Simulation summary

HSE06 run on Tl2Fe3S4 in Ibam, (101) surface, ending in S over S, from the bulk band edges finished: surface electron affinity = 3.41 eV
HSE06 run on ferrous iodide in C2/m, (001) facet, outermost layer I, subsurface Fe, from the bulk band edges finished: surface electron affinity = 3.64 eV